[rev-vdW-DF2//r2SCAN+rVV10] aminated m-HfO₂(001) with 3.8 bridging NH₂/nm² and 3.8 bridging OH/nm², reaction O-H* + MoO2Cl2 → O-MoO2Cl* + HCl at a full inhibitor layer of aniline (bound by aniline + NH2* → C6H6N* + NH3; 3.8 per nm²), less one molecule per cell,, 1.06 nm² supercell (remark: not checked against measurements; from a constrained structure, not a true saddle; the slab has a lower form; the true top may be higher): transition-state energy referenced to the reactants at infinite separation = 0.06 eV, Ea from the adsorbed state = 1.20 eV, ΔE‡ shift of the TS level by the inhibitor (inhibited − uninhibited, best site on each) = 0.59 eV